Calculated properties

According to HSE06, V on Al's site in α-Al2O3 (space group R-3c) (charge +2) has a radial distance R of the 3 nearest O atoms from V of 1.76 Å, a spring constant along the V–O axis for each of the 3 nearest O atoms of 16.6 eV/Å², a vanadium–oxygen separation for the 4th to 6th closest neighbouring oxygen atoms of 1.99 Å and a bond-stretching force constant k between V and its 4th through 6th closest O atoms of 2.3 eV/Å².